First-principles data

When rock salt NaF is calculated with BLYP, the energy of formation is -2.85 eV/atom. Experimentally, it has a formation enthalpy of -573.6 kJ/mol (villiaumite, 298 K).
We ran LAK on orthorhombic Cs2Sb (Pnma) and found that its energy of formation is -0.55 eV/atom.